{"formula": "hydroxylated α-Al2O3(0001) (5.1 terminal OH/nm², 5.1 bridging OH/nm²)", "case": "N atom (in NH4, which has no bond to the surface; bonded to 4 H; donating 5 H bonds to O) of reacted NH3 (turned into NH4 (with H from the slab, with no bond to the surface)), coverage 0.73 per nm²", "xc": "HSE06 ΔSCF on r2SCAN+rVV10 geometries", "remark": "other products may be lower", "N 1s binding energy (referenced to the vacuum level of the adsorbate-free surface, calibrated to one measured line) [eV]": 407.15}
{"formula": "wurtzite GaN", "sg": "P63mc, hexagonal", "case": "vacancy–In complex (Vac_Ga–In_Ga), net spin 2 μB at charge -1 and 1 μB at charge -2, in a metastable form at charge -2", "xc": "r2SCAN + one-dimensional multiphonon theory with HSE06 coupling", "remark": "the carrier moves to other atoms on the way, and a lower barrier may exist; other routes probably dominate; such values missed their lab check badly, and real capture can be far faster", "electron capture cross-section σn at 300 K via direct multiphonon emission, defect charge q = -1 before capture [cm²]": 3.9e-22}
{"formula": "HfO2", "sg": "Pca21", "case": "Zr on Hf's site next to a vacancy of O, charge -1, spin 1/2, on the O site with 4 Hf at a mean 2.18 Å, about C1 symmetry, nucleus: Hf with 6 O at 2.04 to 2.22 Å, 3.36 Å from the atom with the most spin", "xc": "HSE06", "remark": "hardly checked against measurements for such a metal; the electron may be partly the host's own; the orbital term is left out, and may be large; the isotropic part lacks core polarization", "¹⁷⁷Hf HFC principal value Aii (lowest in magnitude) [MHz]": 54.3, "¹⁷⁷Hf A-tensor eigenvalue of intermediate magnitude [MHz]": 58.8, "¹⁷⁷Hf principal hyperfine coupling constant (largest in magnitude) [MHz]": 72.6}
{"formula": "2H-MoS2", "sg": "P63/mmc", "case": "C on S's site next to W on Mo's site, 2H polytype, at the measured lattice, charge -1, Cs symmetry", "xc": "HSE06", "bond length r(C–W) in the defect centre [Å]": 2.036}
{"formula": "amorphous Ga-Zn oxide (Ga:Zn = 5:1)", "case": "Ga atom (bonded to 4 O at 1.82 to 1.90 Å) (the lower in coupling of 2 such), defect-free, quenched sample 5", "xc": "r2SCAN with semicore states", "remark": "such values missed their lab check; a learned potential made the glass", "⁷¹Ga quadrupolar coupling constant C_Q [MHz]": -12.9}
{"formula": "4H-CSi", "case": "S–B complex (S_C–B_C), 4H polytype, charge +1, on the C site with 4 Si at 1.89 Å and the C site with 4 Si at 1.88 to 1.90 Å, atom: S with 4 Si at 2.17 to 2.20 Å, part of the defect", "xc": "PBEsol ΔSCF on r2SCAN geometries", "remark": "such values missed their lab check, which had only other elements", "S 2p core-level binding energy shift relative to substitutional S on the C site in charge state +2 [eV]": -0.51}
{"formula": "amorphous In-Ga-Zn oxide (In:Ga:Zn = 4:1:1)", "case": "In atom (neighbours O at 2.07, 2.08, 2.15 and 2.18 Å; nearest metal In at 3.16 Å; 1.89 Å from the defect) with the most spin in its sphere at an O vacancy with one H 4.0 Å away (charge 0; as H on metal; the missing O was bonded to 3 In and 1 Ga; the metals nearest to the vacant site are In at 1.8 Å, In at 1.9 Å, In at 2.5 Å, In at 3.3 Å and In at 3.4 Å)", "xc": "r²SCAN", "remark": "a learned potential made the glass; it may ionize in a larger cell; this form is never the stable one in HSE06", "integrated s spin density within the atom's PAW sphere [electrons]": 0.057, "p contribution to the atom's net spin in its projector augmented-wave (PAW) sphere [electrons]": 0.048, "d component of the site-projected spin magnetisation (PAW sphere) [electrons]": 0.011}
{"formula": "Al3O3N glass", "case": "reaction Al-O + NH3 → Al-NH2 + H-O of one molecule with one Al-O bond, at one 1.77 Å bond picked as typical, with the attacked Al bonded to 3 O and 1 N, and the leaving O to 3 Al at angles of 112° and 114° to the bond", "xc": "r2SCAN on r2SCAN+rVV10 geometries", "remark": "the same calculation in r2SCAN+rVV10 missed its lab check on reaction energies; a learned potential made the glass; other bonds change too; the search is unsure in glasses with a metal; the attacked bond doesn't fully break", "ΔE_rxn (vs. free molecule + empty glass, negative = favourable) [eV]": 2.46}
{"formula": "monoclinic Al7N8Sc", "sg": "Cm, monoclinic", "case": "Pt interstitial defect, an ordered alloy", "xc": "HSE06", "remark": "this charge state isn't settled", "distance between Pt and its nearest neighbor N in the +4 charge state [Å]": 2.01, "distance between Pt and its nearest neighbor N in the +1 charge state [Å]": 1.89, "distance between Pt and its nearest neighbor N in the 0 charge state [Å]": 1.99, "distance between Pt and its nearest neighbor N in the -2 charge state [Å]": 2.13}
{"formula": "TiSi2O6 glass", "case": "one CH4 molecule, at one cell's bottleneck, in a ring of 1 Ti, 5 Si and 6 O atoms, centred 1.81 Å from the nearest atom of the undisturbed glass, closest contact H to O 2.07 Å", "xc": "r2SCAN+rVV10", "remark": "a learned potential made the glass", "diffusion jump length λ [Å]": 6.3, "largest net atomic displacement in the glass network on barrier crossing [Å]": 0.6, "energy barrier for that single jump from its higher-energy side at coarser settings [eV]": 2.15, "hopping barrier for that one jump from its deeper minimum, using coarser settings [eV]": 2.18}
{"formula": "CH3CH2OH* → CH2CH2OH* + H* on Rh(111) precovered with 3.0 PF3/nm²", "case": "1.01 nm² cell", "xc": "rev-vdW-DF2", "remark": "this method missed its lab check on clean surfaces' barriers; any barrier to entering the layer is left out", "Ea,app (from the gas-phase reactant) [eV]": -0.24}
{"formula": "bare Si(100), with buckled dimers (p(2×2))", "case": "O atom (bonded to Mo, and to Si of the surface; O-Mo 1.83 Å, O-surface Si 1.74 Å) of intact adsorbed MoO2Cl2, coverage 0.85 per nm²", "xc": "PBEsol ΔSCF on r2SCAN+rVV10 geometries", "remark": "its lab check passed, but had no case like this; at best metastable, as a reacted form is lower; less sure, as electrons probably drifted into a level that the hole pulls down", "O 1s binding energy (referenced to the vacuum level of the adsorbate-free surface, calibrated to one measured line) [eV]": 536.39}
{"formula": "two-layer vdW heterostructure stacked AbA CaC with MoSe2 beneath H-MoSTe (Te-Mo-S from the bottom)", "case": "sites lettered from the bottom, anions in capitals, strained to a common lattice", "xc": "optB86b-vdW", "remark": "not checked against measurements; sensitive to the choice of valence shells", "ΔE relative to AbA BcB stacking [meV per unit cell]": -7.94, "van der Waals gap (distance between facing atomic planes) [Å]": 3.342}
{"formula": "bare Co(0001)", "case": "surface Co atom (bonded to 9 Co, and to C of the adsorbate; 0.1 Å above the adsorbate-free surface's top heavy atom; one of 2 alike) beside the adsorbed product of the step Co(C5H5)(CO)* → Co(C5H5)* + CO* (earlier: CoCp(CO)2 dissociates at its bond to CO), coverage 1.19 per nm²", "xc": "PBEsol ΔSCF on r2SCAN+rVV10 geometries", "remark": "its lab check passed, but had no case like this; its calibration, in a metal, may not carry over; the product may have lower forms; about the mean of a spin-split line", "Co 2p3/2 binding energy (referenced to the Fermi level, calibrated to one measured line) [eV]": 778.70}
{"formula": "O vacancy near the interface of HfO2/SiO2 on the Si(001) substrate", "case": "4.6 Å into the amorphous HfO2 from interface 3, the second interface of SiO2 with HfO2, at a site bonded to 3 Hf", "xc": "HSE06", "remark": "one site in one model; one charge is only metastable; includes a wider rearrangement of the stack; not converged with the cell's size; a lower structure may be missing; this method missed its lab check", "(+2/+1) charge transition level above the Si VBM [eV]": 1.22, "thermodynamic transition level (+2/+1), energy below the conduction band minimum of Si [eV]": -0.10, "(+2/+1) charge transition level above the a-HfO2 VBM [eV]": 4.45, "separation between the amorphous HfO2 conduction-band edge and the +2/+1 trap level, EC − Et [eV]": 1.10, "(+2/+1) charge transition level above the a-SiO2 VBM [eV]": 5.08, "separation between the amorphous SiO2 conduction-band edge and the +2/+1 trap level, EC − Et [eV]": 2.39}
{"formula": "bare β-Ga2O3(010)", "case": "O atom (bonded to H and C, and to Ga of the surface; donating an H bond to O) of intact adsorbed iPrOH, coverage 0.73 per nm²", "xc": "HSE06 ΔSCF on r2SCAN+rVV10 geometries", "remark": "not checked against measurements; the surface is metastable, as it has a lower form", "core-level O 1s binding-energy shift relative to O bonded to H and C in gaseous iPrOH [eV]": 0.14}